| Formula | Symmetry | Functional | Absorption of a small sphere in water (400 to 700 nm) [μm²/μm³] | Absorption of a small sphere in water (700 to 1350 nm) [μm²/μm³] |
|---|---|---|---|---|
| In3ZnAg | No. 11 | r2SCAN | 6.1 | 1.6 |